compound  space group  system  method  remark  result
a-In–Ga–Zn–O with cation ratio In:Ga:Zn = 1:2:1  -  O atom (neighbours Ga at 1.82 Å (which has 4 O), Zn at 2.03 Å (4 O), In at 2.11 Å (6 O)), no defects, quench #8, broadening = 1 eV, energy calibrated to expt. ZnO peak  LAK with a full core hole on r2SCAN geometries  not checked against measurements; a learned potential made the glass  absolute height of the 1st of 3 peaks in the oxygen K-edge absorption spectrum 0.97 Mb; σ_abs at O K-edge peak 2 of 3 0.93 Mb; O K-edge XAS peak height (absolute cross section, 3rd of 3 peaks) 0.41 Mb
amorphous As2Se3  -  reaction As-Se + HCl → As-Cl + H-Se of one molecule with one As-Se bond, at one 2.42 Å bond picked for a low transition state, with the attacked As bonded to 3 Se, and the leaving Se to 2 As at an angle of 105° to the bond  r2SCAN+rVV10  not checked against measurements; a learned potential made the glass  initial-state energy (molecule next to the bond) referenced to the free gas and the bare glass -0.37 eV
Si36O75H6 model of amorphous SiO2 with a 1:6 OH-to-Si ratio  -  reaction Si-OH + CH3OH → Si-OCH3 + H2O of one molecule with one Si-OH bond, at one 1.61 Å bond picked for a low transition state, with the attacked Si bonded to 4 O, and the leaving O to 1 H and 1 Si at an angle of 120° to the bond, in the product  r2SCAN+rVV10  the glass is a bond-switching model  atoms-in-molecules (AIM) charge on the Si undergoing attack 3.26 e; net atomic charge of the molecule's O from Bader analysis -1.40 e
non-crystalline In-Ga oxide of metal composition In:Ga = 2:1  -  O atom (of a hydroxyl; neighbours Ga at 1.96 Å (which has 5 O), Ga at 2.28 Å (5 O), In at 2.28 Å (6 O); H at 0.990 Å; 0.99 Å from the defect) at interstitial H (charge +1; as a hydroxyl; nearest metals Ga at 2.4 Å, In at 2.6 Å, Ga at 2.7 Å, In at 2.7 Å and Ga at 2.8 Å)  r2SCAN meta-GGA  such values missed their lab check; a learned potential made the glass  C_Q (e²qQ/h) of ¹⁷O -4.47 MHz; electric-field-gradient (EFG) asymmetry η 0.56
CH3NNH* → CH3NN* + H* on Pt(111)  -  -  harmonic transition-state theory on optB88-vdW//rev-vdW-DF2  the same calculation in rev-vdW-DF2 missed its lab check on barriers  log10 kf(200 °C) in s⁻¹ 7.2; log10 kf(300 °C) in s⁻¹ 8.1; log10 kf(400 °C) in s⁻¹ 8.8; log10 of the reverse reaction rate per site in s⁻¹ at unit coverages and 300 °C 4.5; log₁₀ of the surface reaction probability per collision from the gas phase at 300 °C 0.0
amorphous In-Ga-Zn oxide (In:Ga:Zn = 2:3:1)  -  O atom (bonded to 2 In and 1 Ga; 2.68 Å from the defect) at an O vacancy holding two H (charge 0; as two H on metals; the missing O was bonded to 2 In and 2 Ga; nearest metals Ga at 2.2 Å, In at 2.3 Å, In at 2.4 Å, Ga at 2.5 Å and In at 3.4 Å)  r2SCAN meta-GGA  such values missed their lab check; a learned potential made the glass  C_Q (e²qQ/h) of ¹⁷O 5.58 MHz; electric-field-gradient (EFG) asymmetry η 0.20
Ti2CN  #141  Cr diffusing by the vacancy mechanism, ordered alloy, substitutional on the Ti site, paired with a Ti vacancy  PBEsol on r2SCAN geometries  -  magnetic moment of Cr at the transition state 0 μ_B
an O vacancy with added 2 H near the interface of amorphous La2O3 on amorphous SiO2  -  1.6 Å into the amorphous SiO2 from interface 1  TASK  one site in one model; a metastable level in HSE06; the passivant doesn't stay bonded at the defect; the defect moves or rebonds away from this site; an unsure charge correction; its depth differs with its charge; the same calculation in HSE06 missed its lab check  Fermi level above the amorphous La2O3 VBM at which charge states +4 and +2 have equal formation energy 3.17 eV
the reaction AlCl2I* → AlCl2* + I* on Al-terminated D023-ZrAl3(110)  -  -  harmonic transition-state theory on r2SCAN+rVV10//rev-vdW-DF2  the same calculation in rev-vdW-DF2 missed its lab check on barriers; the saddle is mainly another motion than the bond's breaking  log10 kf(200 °C) in s⁻¹ 11.7; log10 kf(300 °C) in s⁻¹ 11.8; log10 kf(400 °C) in s⁻¹ 11.9; log10 of the reverse reaction rate per site in s⁻¹ at unit coverages and 300 °C 10.4; log₁₀ of the surface reaction probability per collision from the gas phase at 300 °C 0.0
clean (001) surface of monoclinic ZrO2  -  ordered monolayer of the carboxylic acid C11H5F17O2 (R-COOH → RCOO* + H*, R = 1H,1H,2H,2H-perfluorodecyl, H* on a surface anion), packing density 1.86 molecules/nm², 1 per supercell  rev-vdW-DF2  not checked against measurements; the surface may rebuild to a lower form; includes a rearrangement of the surface  average reaction energy per adsorbate (uncoated surface and gas as reference, negative = favourable) -3.18 eV; areal reaction energy ΔE/A (uncoated surface and gas as reference, ΔE < 0 favorable) -5.9 eV/nm²
rutile titanium dioxide  -  F–F complex (F_O–F_O), charge 0, spin 1, about C2 symmetry, nucleus: Ti with 6 O at 1.87 to 2.03 Å, 2.87 Å from the atom with the most spin, mean of 2 alike  HSE06 hybrid DFT  -  ∫(ρ↑ − ρ↓) dV over the atom's Voronoi cell 0.071 electrons; integrated s spin density inside the atomic PAW sphere 0.001 electrons; d-projected spin magnetization within the atom's PAW sphere 0.071 electrons
aluminum nitride  #186  Y_Al at an (a+c)-type threading mixed dislocation, 1/3⟨11-23⟩(1-100) slip system, dislocation line along [0001], lowest-energy core configuration found, 1 defect per 10.0 Å of dislocation length  HSE06 on r2SCAN geometries  not checked against measurements  most stable charge state at the dislocation core with the Fermi level at mid-gap 0.00 e; most stable charge state in the bulk with the Fermi level at mid-gap 0.00 e; charge transition level ε(0/-1) at the dislocation core, relative to the bulk VBM 3.76 eV
reaction Cu(hfac)(cod)* → Cu(CF3C(O)CC(CF3)O)(cod)* + H* on Al-terminated θ-CuAl2(001) precovered with 15.9 Al per nm²  -  1.83 nm² cell, cod: 1,5-cyclooctadiene, hfac: hexafluoroacetylacetonate  optB88-vdW//rev-vdW-DF2  the same calculation in rev-vdW-DF2 missed its lab check on clean surfaces' barriers; the surface itself rearranges  ETS − EIS, with the adsorbed reactant as initial state 2.41 eV; ETS − E(gas-phase reactant) -0.85 eV
CH2CC on Al-terminated NiAl(100)  -  -  r2SCAN+rVV10//rev-vdW-DF2  the same calculation in rev-vdW-DF2 missed its lab check  formation energy referenced to gas-phase CH4 and H2 3.48 eV
CHC(CF3)O* + O* -> CC(CF3)O* + OH* on Ir (100)  -  -  r2SCAN+rVV10//rev-vdW-DF2  not checked against measurements  reaction energy with each species adsorbed separately 0.24 eV
interstitial H near the interface of Al2O3 on In-terminated InP(001)  -  0.3 Å into the InP from interface 2, the lower cation-terminated (001) face of InP against Al2O3, bonded to 1 O at charge +1, bonded to 1 O at charge -1, Fermi level at the VBM of InP, against H2 molecules  r2SCAN meta-GGA  one site in one model; the H stays a proton, with its electrons on the stack's own atoms; not converged with the cell's size; not checked against measurements  defect formation energy in charge state -1 1.58 eV
Al(2,4-pentanedionato)(CH3)2 adsorbed on the (100) face of Rh  -  acac: acetylacetonate  detailed balance with unit sticking on rev-vdW-DF2  this method missed its lab check on binding energies  desorption rate constant at 200 °C, log10(k/s⁻¹) -5.0; desorption rate constant at 300 °C, log10(k/s⁻¹) -0.6; desorption rate constant at 400 °C, log10(k/s⁻¹) 2.5
α-cristobalite SiO2(101) with 4.9 single silanols per nm²  -  band of the Si-O stretch of O bonded to Hf and Si (mixed with the Hf-O stretch of O bonded to Hf and Si; one mode per cell) at the reacting site before the step O-Hf(C5H5)2Cl* + H2O → O-Hf(C5H5)2(OH)* + HCl (earlier: HfCp2Cl2 binds at O-H and loses Cl as HCl), 1.6 nm² cell  DFT (PBEsol)  such values missed their lab check in r2SCAN+rVV10  harmonic wavenumber 1023 1/cm
HfO2  Pca21  vacancy of O next to interstitial H, charge -1, at a 4-fold site of O, C1 symmetry, atom: the defect's H, with 3 Hf and 4 O as neighbours  r2SCAN meta-GGA  -  on-site force constant along the stiffest axis (all other atoms fixed) 10.2 eV/Å²; on-site IFC (intermediate axis, other atoms fixed) 7.17 eV/Å²; lowest eigenvalue of the single-atom Hessian (all other atoms frozen) 3.67 eV/Å²; harmonic zero-point energy difference (H minus D) 73 meV
gallium antimonide  -  H–Be complex (H_i–Be_Ga), charge 0, C3v symmetry, local vibrational mode: the 2nd highest of 4, 2-fold degenerate  r2SCAN meta-GGA  less sure, as it changed much with one k-point  fractional contribution of the defect's beryllium atom to the kinetic energy of the mode 0.94
monoclinic P21/c ZrO2 co-doped with Y (6.25%) and Mo (3.12%) on the cation sublattice  -  zero stress, one Zr29Y2MoO64 special quasirandom structure (SQS)  DFT-LDA  not checked against measurements  total energy difference with respect to the polar Pca2_1 polymorph -32.0 meV per formula unit
CuAu-ordered GaAlAs2  P-4m2  interstitial Co, an ordered alloy  DD-RSH-CAM  a lower state may be missing; this method missed its lab check on levels  0–0 transition energy for electron capture starting from charge state +2 1.58 eV; lattice reorganization energy λ (e⁻ capture, initial q = +2) 0.55 eV; PL band maximum ħω_max for radiative capture of a CBM electron in charge state +2 1.03 eV; emission FWHM at 300 K for electron capture in charge state +2 0.40 eV
interfacial diffusion of H at the Mo(110)/Ru(0001) coincidence interface  -  15:16 interface supercell, azimuthal rotation 24.7°, misfit strain of 3% and 0.9% taken up by Ru  r2SCAN meta-GGA  this method missed its lab check; an idealized interface  Em(H_i) along [-111] 0.48 eV; Em(H_i) along [1-12] 0.48 eV
gas-phase ligand-exchange reaction TaH(CH3)2Cl2 + SiH4 → TaH2(CH3)Cl2 + SiH3CH3  -  -  ωB97M-V//ωB97X-D3(BJ)  not checked against measurements  H(TS) − H(separated reactants) at 298 K on the singlet (S = 0) surface 90.8 kJ mol⁻¹
molybdenum disilicide  #180  cleavage fracture on (0001) planes, C40 type  r2SCAN meta-GGA  this method missed its lab check; treated as a metal, though r2SCAN gives it a small gap; leaves out plastic flow and lattice trapping  K_Ic (Griffith) 1.31 MPa m^0.5
aluminum phosphide  #216  fully relaxed (111)[-1-12] shear deformation  r2SCAN meta-GGA  -  true (Cauchy) shear stress when sheared by 21% 10.9 GPa; true (Cauchy) shear stress when sheared by 24.5% 12.8 GPa
trigonal tellurium  #152  K interstitial (K_i)  r2SCAN+rVV10 with HSE06 band edges  a lower state may be missing; this method missed its lab check  most positive thermodynamically stable charge state 1 e; lowest stable charge state 0.00 e
bare InAs (110) substrate  -  C atom (in CH3O; bonded to 3 H and O) of the adsorbed product of the step MeOH → OMe* + H* (MeOH dissociates at a bond to H), coverage = 0.64/nm2  HSE06 ΔSCF on r2SCAN+rVV10 geometries  not checked against measurements; the product may have lower forms  binding-energy shift of the C 1s XPS peak relative to C attached to 3 H and one O in gaseous methyl alcohol -2.56 eV
gas-phase dissociative electron attachment e⁻ + Mn(EtCp)(OH) → Mn(EtCp)⁻ + OH  -  -  r2SCAN-D4//ωB97X-D3(BJ)  not checked against measurements  thermochemical reaction threshold ΔE(0 K) 3.72 eV
4H-silicon carbide  -  C–Mg complex (C_i–Mg_Si), 4H polytype, charge +1, spin 1/2, on the quasi-cubic site of Si, about Cs symmetry, nucleus: Si with 4 C at 1.87 to 1.95 Å, 3.04 Å from the atom with the most spin, mean of 2 alike  DD-PBE0 on HSE06 geometries  -  ∫(ρ↑ − ρ↓) dV over the atom's Voronoi cell 0.016 electrons
transition state of the gas-phase oxidative addition Rh(C2H4)2(acac) + CH3OH → RhH(C2H4)2(CH3O)(acac)  -  singlet path; acac: acetylacetonate  ωB97X-D3(BJ)  -  magnitude of the imaginary wavenumber 1161 1/cm; Σq_Hirshfeld (atoms of reactant 1) 0.20 e
rhodium silicide  #62  Pd impurity, chemical potentials bounded by the elemental phases or spontaneous vacancy formation, competing compounds not considered  PBEsol on r2SCAN geometries  the same calculation in r2SCAN missed its lab check  Rh-rich equilibrium activation enthalpy of diffusion via V_Si, with its most stable site as the zero of energy 2.67 eV; activation energy for Si-vacancy-mediated diffusion at equilibrium under Si-rich conditions, referenced to the most stable site 7.98 eV